formula & space group & method & remark & hole mass (harmonic mean over directions) [m_e] \\
\hline
Ba2Pb2Hf2ZrTiO12 & Fmmm & PBEsol & - & 0.548 \\
CsNaF2 & R-3m & PBEsol & doubtful & 2.165 \\